Computed values

| formula | system | method | Fe–Zn interatomic distance (3 closest Zn neighbours) [Å] | stretching force constant between iron and each of its 3 nearest zinc atoms [eV/Å²] | 4th shortest Fe–Zn interatomic distance [Å] | spring constant along the line from iron to the 4th closest zinc atom [eV/Å²] | Fe–Se interatomic distance (3 closest Se neighbours) [Å] | stretching force constant between iron and each of its 3 nearest selenium atoms [eV/Å²] |
|---|---|---|---|---|---|---|---|---|
| ZnSe | iron interstitial defect, charge +1, 3 unpaired electrons | DFT-PBEsol | 2.58 | 2.5 | 2.63 | 2.3 | 2.72 | 0.6 |